Computed values

| Crystal | Space group | System | Functional | Remark | Result | measured |
|---|---|---|---|---|---|---|
| Mo3ReS8 | - | free-standing 2D crystal, +2% biaxial strain in its plane | DFT-PBE | - | average nearest-neighbor distance 2.414 angstrom; vertical height h between the lowest and highest atoms 3.061 angstrom; d_min(S–first shell) 2.399 angstrom; distance from S to its farthest first-shell neighbor 2.443 angstrom | - |
| Pb2ZrTiO6 | R3m | +1% biaxial strain in the (0001) plane | DFT-PBE | doubtful | electron band mass 1.68 mₑ | - |
| CaCl2-type CaBr2 | Pnnm, no. 58 | - | DFT-PBEsol | - | theoretical bandgap 4.50 eV | - |
| PtCuAl4 | P4/mmm, no. 123 | - | MACE-MPA-0 (machine-learned potential) | - | lowest ω_opt(Γ) (< 0 if imaginary) 50.32 1/cm | - |
| rhombohedral perovskite BiAlO3 | - | - | AM05 | - | mean atomic volume 11.0 Å^3/atom | - |
| CuLi2Sn | Fm-3m | - | DFT (LDA) | without LO-TO splitting | maximum zone-center phonon frequency (no LO-TO splitting) 401 1/cm | - |
| CoV2Se4 | C2/m, no. 12 | -1% uniaxial strain along [100] | DFT-r2SCAN | - | DOS within ~0.2 eV of E_F 0.629 states/eV per atom; E(ε) − E(0) 0.797 meV per atom; σ_uniaxial (tensile > 0) -1.484 GPa | - |
| Ba2MgCl6 | P-3m1 | - | DFT-PBE | - | mean atomic volume 29.7 Å^3/atom | - |
| ZrP2 | Pnma, no. 62 | +3% uniaxial strain along [010], other dimensions held | DFT-PBE | - | theoretical bandgap 0.00 eV | - |
| ordered AlAs0.5Sb0.5 | Pmn21, no. 31 | - | DFT-PBEsol | doubtful | mean electronic dielectric constant ε_∞ 11.15; long-wavelength index of refraction (isotropic average) 3.339 | - |
| SrPbTi2O6 | P4/mmm | +2.4% biaxial strain in the (001) plane | DFT-PBE | - | cell length a 4.045 angstrom; c 7.780 angstrom; ρ 6.346 g/cm^3; average nearest-neighbor distance 2.146 angstrom; d_min(Ti–first shell) 1.935 angstrom; distance from Ti to its farthest first-shell neighbor 2.023 angstrom | - |
| IrPtSi2 | Pmn21, no. 31 | -2.25% uniaxial strain along [010] | PET-OMat-S (machine-learned potential) | - | mean atomic volume 14.7 Å^3/atom | - |
| Ba2SnZrO6 | P4/mmm | - | PBEsol+U | - | mean atomic volume 14.3 Å^3/atom | - |
| Sr2ZrTiO6 | I4/m, no. 87 | +1.5% biaxial strain in the (100) plane | DFT-PBEsol | - | E(ε) − E(0) 5.611 meV per atom; average of the two in-plane principal stresses (tension taken as positive) 4.817 GPa | - |
| cubic Laves phase LaAl2 | - | - | PET-OMAD-S (machine-learned potential) | - | heat of formation -0.45 eV atom⁻¹ | formation enthalpy -150.62 kJ/mol (298 K) |
| HgBe2S2Se | Imm2 | - | HSE06@PBE | - | theoretical bandgap 2.11 eV | - |
| Co5Ga3Al2 | R-3m | - | MACE-MPA-0 (machine-learned potential) | - | polycrystalline shear modulus in the Voigt-Reuss-Hill approximation 92.56 GPa; Young's modulus (Voigt–Reuss–Hill average) 237.9 GPa | - |
| Pd | Fm-3m | -0.5% uniaxial strain along [111] | DFT-PBEsol | - | DOS within ~0.2 eV of E_F 2.135 states/eV per atom; Fermi velocity averaged over the Fermi surface 2.963 10⁵ m/s; E(ε) − E(0) 0.244 meV per atom; σ_uniaxial (tensile > 0) -1.024 GPa | - |
| NiAs-type MnSb | P63/mmc, no. 194 | spins alternating (0001) planes | RPBE | - | magnetic moment 0.00 μB per atom | MnSb (NiAs type, P63/mmc): saturation moment per atom 1.75 μB (extrapolated to 0 K) |
| CuZrMoO6 | P42nm, no. 102 | - | DFT-PBEsol | - | ρ 5.601 g/cm^3; average nearest-neighbor distance 1.942 angstrom; cell length a 4.760 angstrom; c 9.073 angstrom; average Mo-site bond length (6 nearest neighbors) 1.922 angstrom | - |
| PdCu3InBi | P-6m2, no. 187 | - | DFT-PBE | - | heat of formation 0.07 eV atom⁻¹ | - |
| AuCuSn2 | P-6m2, no. 187 | - | PET-OMat-S (machine-learned potential) | - | mean atomic volume 21.6 Å^3/atom | - |
| Y2AlBN4 | Cm, no. 8 | at 10 GPa | DFT-PBE | - | mean atomic volume 12.3 Å^3/atom | - |
| Li2MgZrO4 | I-4m2, no. 119 | - | PBE0 | - | theoretical E_g (direct) 5.689 eV | - |
| LiCNi3 | Pm-3m | - | DFT-PBE | - | DOS within ~0.2 eV of E_F 0.849 states/eV per atom; spin polarisation in the vicinity of the Fermi level 23.67 %; largest atomic spin magnetic moment 0.193 Bohr magnetons; polycrystalline shear modulus in the Voigt-Reuss-Hill approximation 52.44 GPa; Young's modulus (Voigt–Reuss–Hill average) 142.2 GPa; stiffness matrix element C11 314.8 GPa | - |
| AgNi4In | P-6m2 | on the lattice of AgCu4In | DFT-PBE | doubtful | DOS within ~0.2 eV of E_F 0.960 states/eV per atom | - |
| GeSi4C | P3m1, no. 156 | +1% biaxial strain in the (0001) plane | GFN1-xTB (tight binding) | - | theoretical bandgap 0.00 eV | - |
| KFeCr2O8 | C2/m, no. 12 | -1% biaxial strain in the (001) plane | DFT-PBE | - | magnetic moment 0.42 μB per atom | - |
| Bi2P2Se3 | R-3m, no. 166 | - | DFT-PBE | - | DOS within ~0.2 eV of E_F 0.268 states/eV per atom | - |
| YSc2In2N5 | R-3m, no. 166 | -0.5% biaxial strain in the (11-20) plane | DFT-PBEsol | - | mean atomic volume 12.2 Å^3/atom | - |
| PtSi2C2Sn | Imm2, no. 44 | +1% uniaxial strain along [100] | PET-OMat-S (machine-learned potential) | - | E(ε) − E(0) 1.203 meV per atom; σ_uniaxial (tensile > 0) 2.636 GPa | - |
| TiNbAl6 | C2/m, no. 12 | -2% biaxial strain in the (100) plane | WC | - | DOS within ~0.2 eV of E_F 0.292 states/eV per atom | - |